{"compound": "Ge2Te3", "space_group": "R-3", "system": "temperature: 600, bands: hse06, carriers: electrons, doping: 19", "method": "r2SCAN's bands fitted to HSE06's (with spin-orbit coupling)", "band gap of the bands used, in HSE06 with spin-orbit coupling [eV]": 1.11}